First-principles data

* hexagonal SiC in P63mc, hexagonal, Si-site P at the Si-core 90° partial (Shockley type, basal plane), 4H polytype, Burgers vector 1/3⟨1-100⟩, line along ⟨11-20⟩, glide plane (0001), core structure: glide set, with the single-period reconstruction, one defect per 12.3 Å of line: HSE06 on r2SCAN geometries (remark: the same calculation in r2SCAN missed its lab check in Si) dislocation binding energy for a Fermi level 0.76 eV above the valence band maximum, positive if attractive 0.55 eV, dislocation binding energy for a Fermi level 2.61 eV above the valence band maximum, positive if attractive 1.84 eV